intermetallic Ti₂PtAg (space group P4/mmm) by MACE-MPA-0 (machine-learned potential) => lowest q = 0 optical phonon frequency ν_opt (minus sign if imaginary) 69.82 cm^-1